First-principles data

Au2Nb (P6/mmm), r2SCAN structure by LAK (remark: the lattice has imaginary phonons at 295 K in one or more functionals) → areal ballistic conductance for transport normal to the (0001) plane 0.600 ×10¹⁵ S/m², areal ballistic conductance for transport normal to the (10-10) plane 0.262 ×10¹⁵ S/m², areal ballistic conductance for transport normal to the (11-20) plane 0.268 ×10¹⁵ S/m², areal ballistic conductance for transport normal to the (10-11) plane 0.548 ×10¹⁵ S/m²
LaRu2As2 (I4/mmm), r2SCAN structure by LAK → areal ballistic conductance for transport normal to the (001) plane 0.660 ×10¹⁵ S/m², areal ballistic conductance for transport normal to the (100) plane 0.392 ×10¹⁵ S/m², areal ballistic conductance for transport normal to the (110) plane 0.380 ×10¹⁵ S/m², areal ballistic conductance for transport normal to the (101) plane 0.448 ×10¹⁵ S/m², areal ballistic conductance for transport normal to the (111) plane 0.417 ×10¹⁵ S/m²
Ni2SnY2 (Immm), r2SCAN structure, axes a < b < c by r2SCAN + SOC → areal ballistic conductance for transport normal to the (001) plane 0.486 ×10¹⁵ S/m², areal ballistic conductance for transport normal to the (100) plane 0.502 ×10¹⁵ S/m², areal ballistic conductance for transport normal to the (010) plane 0.394 ×10¹⁵ S/m², areal ballistic conductance for transport normal to the (110) plane 0.472 ×10¹⁵ S/m², areal ballistic conductance for transport normal to the (101) plane 0.507 ×10¹⁵ S/m², areal ballistic conductance for transport normal to the (011) plane 0.426 ×10¹⁵ S/m²
beta-PdZn (P4/mmm), r2SCAN structure by r2SCAN → areal ballistic conductance for transport normal to the (001) plane 0.923 ×10¹⁵ S/m², areal ballistic conductance for transport normal to the (100) plane 0.626 ×10¹⁵ S/m², areal ballistic conductance for transport normal to the (110) plane 0.535 ×10¹⁵ S/m², areal ballistic conductance for transport normal to the (101) plane 0.700 ×10¹⁵ S/m², areal ballistic conductance for transport normal to the (111) plane 0.662 ×10¹⁵ S/m²
Al2Ge2La (P-3m1), r2SCAN structure by r2SCAN + SOC → areal ballistic conductance for transport normal to the (0001) plane 0.177 ×10¹⁵ S/m², areal ballistic conductance for transport normal to the (10-10) plane 0.493 ×10¹⁵ S/m², areal ballistic conductance for transport normal to the (11-20) plane 0.495 ×10¹⁵ S/m², areal ballistic conductance for transport normal to the (10-11) plane 0.443 ×10¹⁵ S/m²
MgCu2-type Al2Sc, r2SCAN structure by LAK → areal ballistic conductance for transport normal to the (001) plane 0.528 ×10¹⁵ S/m², areal ballistic conductance for transport normal to the (110) plane 0.544 ×10¹⁵ S/m², areal ballistic conductance for transport normal to the (111) plane 0.545 ×10¹⁵ S/m²
Pt5Ti3 (Ibam), r2SCAN structure, axes a < c < b by r2SCAN → areal ballistic conductance for transport normal to the (111) plane 0.387 ×10¹⁵ S/m²
Heusler AlCu2Zr (Fm-3m) by r2SCAN (remark: not checked against measurements) → areal ballistic conductance for transport normal to the (001) plane 0.567 ×10¹⁵ S/m², areal ballistic conductance for transport normal to the (110) plane 0.605 ×10¹⁵ S/m², areal ballistic conductance for transport normal to the (111) plane 0.643 ×10¹⁵ S/m², orientation-averaged ballistic conductance per unit area 0.610 ×10¹⁵ S/m²
CaZn11 (I41/amd), r2SCAN structure by HSE06 → areal ballistic conductance for transport normal to the (001) plane 0.287 ×10¹⁵ S/m², areal ballistic conductance for transport normal to the (100) plane 0.333 ×10¹⁵ S/m², areal ballistic conductance for transport normal to the (110) plane 0.326 ×10¹⁵ S/m², areal ballistic conductance for transport normal to the (101) plane 0.313 ×10¹⁵ S/m², areal ballistic conductance for transport normal to the (111) plane 0.321 ×10¹⁵ S/m²
As2Ru2Sr (I4/mmm), r2SCAN structure by r2SCAN + SOC → areal ballistic conductance for transport normal to the (001) plane 0.297 ×10¹⁵ S/m², areal ballistic conductance for transport normal to the (100) plane 0.327 ×10¹⁵ S/m², areal ballistic conductance for transport normal to the (110) plane 0.317 ×10¹⁵ S/m², areal ballistic conductance for transport normal to the (101) plane 0.333 ×10¹⁵ S/m², areal ballistic conductance for transport normal to the (111) plane 0.319 ×10¹⁵ S/m²
Cu4Sn4Y3 (Immm), r2SCAN structure, axes a < b < c by LAK → areal ballistic conductance for transport normal to the (111) plane 0.256 ×10¹⁵ S/m²
C40 niobium disilicide (P6222), r2SCAN structure by r2SCAN + SOC → areal ballistic conductance for transport normal to the (0001) plane 0.348 ×10¹⁵ S/m², areal ballistic conductance for transport normal to the (10-10) plane 0.353 ×10¹⁵ S/m², areal ballistic conductance for transport normal to the (11-20) plane 0.364 ×10¹⁵ S/m², areal ballistic conductance for transport normal to the (10-11) plane 0.379 ×10¹⁵ S/m²
Ge3Ti5 (P63/mcm), r2SCAN structure by r2SCAN + SOC → areal ballistic conductance for transport normal to the (0001) plane 0.376 ×10¹⁵ S/m², areal ballistic conductance for transport normal to the (10-10) plane 0.263 ×10¹⁵ S/m², areal ballistic conductance for transport normal to the (11-20) plane 0.264 ×10¹⁵ S/m², areal ballistic conductance for transport normal to the (10-11) plane 0.355 ×10¹⁵ S/m²
Sc3Ni4Ge4 (Immm), r2SCAN structure, axes a < b < c by PBEsol → areal ballistic conductance for transport normal to the (111) plane 0.382 ×10¹⁵ S/m²
Al3La5Ni2 (Cmcm), r2SCAN structure, axes b < c < a by PBEsol → areal ballistic conductance for transport normal to the (111) plane 0.261 ×10¹⁵ S/m²
CaP2Ru2 (I4/mmm), r2SCAN structure by PBEsol → areal ballistic conductance for transport normal to the (001) plane 0.486 ×10¹⁵ S/m², areal ballistic conductance for transport normal to the (100) plane 0.380 ×10¹⁵ S/m², areal ballistic conductance for transport normal to the (110) plane 0.363 ×10¹⁵ S/m², areal ballistic conductance for transport normal to the (101) plane 0.392 ×10¹⁵ S/m², areal ballistic conductance for transport normal to the (111) plane 0.372 ×10¹⁵ S/m²